When the first TS in the In-As bond-breaking reaction of OH⁻(aq) with the InAs model cluster In(OH)₂(H₂O)-AsH₂ (6 further explicit waters, etchant at 1 mol/L, hydrolysis; at this point: In-As breaks) is calculated with ωB97M-V/SMD//B3LYP-D4, the In-As WBO (bond to leaving group) is 0.19, the q_IAO(central In) is 1.49 e and the IAO partial charge of the leaving arsenic atom is -0.63 e.